First-principles data

Q: What does HSE06 give for ScSi2 [I41/amd] (on the lattice of YSi2)?
A: The density of states N(E) averaged over approximately E$_F$ ± 0.2 eV is 0.386 states/eV per atom.

Task: estimate the optB88-vdW result for Ba2MgIn3 [Cm].
Answer: density of states N(E) averaged over approximately E$_F$ ± 0.2 eV 0.569 states/eV per atom

Task: estimate the GGA-PBEsol result for NbTiGe [No. 139].
Answer: density of states N(E) averaged over approximately E$_F$ ± 0.2 eV 0.645 states/eV per atom, isotropic shear modulus μ (Hill approximation) 79.56 GPa, VRH Young's modulus 206.3 GPa, elastic stiffness constant C$_{11}$ 233.4 GPa, elastic stiffness constant C$_{12}$ 151.9 GPa and elastic stiffness constant C$_{13}$ 108.4 GPa

Task: estimate the LDA result for YBaCuFeO5 [P4mm] (remark: not the ground state).
Answer: density of states N(E) averaged over approximately E$_F$ ± 0.2 eV 0.280 states/eV per atom, spin polarisation near the Fermi level -20.09 % and maximum atom-resolved spin moment 3.418 Bohr magnetons

Q: What does HISS give for ZrFe$_4$Au [No. 216] ((001) biaxial strain, ε = -0.5%)?
A: The density of states N(E) averaged over approximately E$_F$ ± 0.2 eV is 0.399 states/eV per atom, the spin polarisation near the Fermi level is 17.83 %, the maximum atom-resolved spin moment is 3.109 Bohr magnetons, the E$_{strain}$ is 0.328 meV atom⁻¹ and the ⟨σ$_∥$⟩ (tension positive) is -0.947 GPa.

Q: What does HSE06 give for TiMo$_5$Ge$_2$ [No. 115]?
A: The density of states N(E) averaged over approximately E$_F$ ± 0.2 eV is 0.372 states/eV per atom.

Task: estimate the HSE06 result for BaCuGa$_2$ [No. 166].
Answer: density of states N(E) averaged over approximately E$_F$ ± 0.2 eV 0.565 states/eV per atom and average Fermi velocity 5.296 10⁵ m/s

Q: What does optB88-vdW give for HfZrTiTe$_6$ [No. 149]?
A: The density of states N(E) averaged over approximately E$_F$ ± 0.2 eV is 0.387 states/eV per atom.